{"formula": "Ru(0001) with 1.0×10¹⁴ Cl/cm² on its terrace", "case": "etch step *RuO2 + *Cl → RuO2Cl(g) (the Ru is an adatom, and takes Cl from the terrace), in-plane supercell area: 1.01 nm2", "xc": "r2SCAN+rVV10", "remark": "the open-shell product is less sure", "ZPE correction to ΔEr to the separated products [eV]": -0.04}
{"formula": "P21/c ZrO2 co-doped with 12.5% Sc on the cation sublattice and 6.25% F on the anion sublattice", "case": "cell and ions relaxed to zero stress, single Zr28Sc4O60F4 SQS cell", "xc": "r2SCAN+rVV10", "remark": "not checked against measurements", "K_VRH [GPa]": 190, "modulus of rigidity (Hill average) [GPa]": 89}